Computed values

(0001)-oriented wurtzite Al0.67Sc0.33N between shorted (110)-oriented molybdenum electrodes, 8 cation planes thick, ordered alloy with zigzag chains of the rarer cation, bcc Mo strained to fit the film, abrupt single-domain model, with 1/3 N removed and 1/3 O added for each outermost cation at its top interface, polarized toward the top interface by LDA on r2SCAN+rVV10 geometries (remark: not checked against measurements; includes any change in the interface's reconstruction) -> ΔE relative to the stoichiometric interface, N2 and O2 references at 0 K, uncorrected -3.03 eV per N replaced